We ran DFT-r2SCAN on Sr2GaSn2 (C2/m) and found that its volume is 30.4 Å³/atom.

We ran DFT-r2SCAN on Pd6GaBi (P4/mmm) and found that its volume is 15.9 Å³/atom.

When FeNi4Al5 (P4/mmm) is calculated with DFT-r2SCAN, the volume is 11.9 Å³/atom.

When YRh2Zn10 (Fmmm) is calculated with DFT-r2SCAN, the volume is 15.4 Å³/atom.

When Ba2Pt4BiSb3 (P-4m2) is calculated with r2SCAN+rVV10, the volume is 24.4 Å³/atom.

When NaNdTe2 (R-3m) is calculated with r2SCAN+rVV10, the volume is 32.9 Å³/atom.

When YZrIn2 (Cmmm) is calculated with DFT-r2SCAN, the volume is 24.0 Å³/atom.

We ran DFT-r2SCAN on ScZrCoGe2 (C2/m) and found that its volume is 16.9 Å³/atom.